Formula & Case & Functional & Remark & In solution energy with bixbyite In$_{2}$O$_{3}$ as the In source and monoclinic ZrO$_{2}$ as the sink [eV per In] \\
\hline
unsupported 6-cation-layer (001) slab cleaved from ferroelectric o-ZrO$_{2}$ (Pca21) & polar axis c, 1×2 cell, with 2 × (OH⁻ added on the positive face and H⁺ added on the negative face), doped with 2 In for Zr and 1 O vacancy per 53 Å² cell, dopants in the outermost cation layer at the polarization's negative face & r2SCAN+rVV10 & not checked against measurements & -0.134 \\